First-principles data

| crystal | system | functional | remark | thermodynamic threshold (T = 0 K) [eV] |
|---|---|---|---|---|
| Zn⁺ + OAc⁻ ion-pair channel in electron collisions with gas-phase Zn(OAc) | - | CCSD(T)//ωB97X-D3(BJ) | not checked against measurements | 8.37 |
| reaction TeOBr2(g) + e⁻ → TeBr2(g) + O⁻(g) | - | CCSD(T)//ωB97X-D3(BJ) | not checked against measurements | 2.23 |
| gas-phase DEA pathway from HfH3(SH) to the fragment anion SH⁻ and its neutral counterpart HfH3 | - | r2SCAN-D4//ωB97X-D3(BJ) | not checked against measurements | 2.08 |
| gas-phase ion-pair formation e⁻ + BMe2(OH) → BMe(OH)⁺ + CH3⁻ + e⁻ | - | r2SCAN-D4//ωB97X-D3(BJ) | not checked against measurements | 10.50 |
| dissociative electron attachment to gas-phase RuF2Cl2 yielding RuF2Cl⁻ + Cl | - | r2SCAN-D4//ωB97X-D3(BJ) | not checked against measurements; a ground state's spin is unsure | -0.33 |
| gas-phase dissociative ionization e⁻ + Mo(C4H6) → Mo⁺ + 1,3-C4H6 + 2 e⁻ | ligand: butadiene | CCSD(T)//ωB97X-D3(BJ) | not checked against measurements; some of this molecule's thresholds have a large triples correction; a ground state's spin is unsure | 8.25 |
| dissociative ionization of gaseous Zr(SH)2 to Zr(SH)⁺ + SH + 2e⁻ by electron impact | - | PBE0-D3(BJ)//ωB97X-D3(BJ) | not checked against measurements; a ground state's spin is unsure | 10.48 |
| gas-phase dissociative electron attachment e⁻ + PGMEA → CH3OCH2CHCH3 + OAc⁻ | parent molecule: 1-methoxy-2-propyl acetate | B2GP-PLYP-D3(BJ)//ωB97X-D3(BJ) | not checked against measurements | 0.57 |
| the gas-phase ion-pair formation e⁻ + ZnH(NH2) → ZnH⁺ + NH2⁻ + e⁻ | - | CCSD(T)//ωB97X-D3(BJ) | not checked against measurements | 10.83 |
| gas-phase dissociative ionization e⁻ + Ge(tBu)Cl3 → GeCl3⁺ + tBu + 2 e⁻ | - | PBE0-D3(BJ)//ωB97X-D3(BJ) | not checked against measurements | 11.48 |
| the gas-phase dissociative ionization e⁻ + SbHBr2 → SbBr2⁺ + H + 2 e⁻ | - | B2GP-PLYP-D3(BJ)//ωB97X-D3(BJ) | not checked against measurements | 10.52 |
| gas-phase dissociative ionization e⁻ + OsMe → Os⁺ + CH3 + 2 e⁻ | - | CCSD(T)//ωB97X-D3(BJ) | not checked against measurements | 10.70 |